1. orthorhombic Sc3Mn4Al4 (#71), elements: metals: DFT-r2SCAN ΔE for the lowest-energy site swap of two unlike atoms 0.30 eV
2. trigonal NiIr2F9 (#150): DFT-r2SCAN {0001} Wulff area fraction 1.2 %
3. trigonal La3Te2S(10-12) surface (#164): DFT-r2SCAN adsorption energy of the undissociated H2 molecule with the r²SCAN meta-GGA -0.12 eV
4. orthorhombic Ag3Sb(001) surface (#59): BEEF-vdW, on RPBE's structures ΔE_ads of H* (DFT, BEEF-vdW) 0.37 eV, OOH adsorption energy (BEEF-vdW) 3.69 eV, ΔE_H* − ΔE_OOH* (BEEF-vdW) -3.32 eV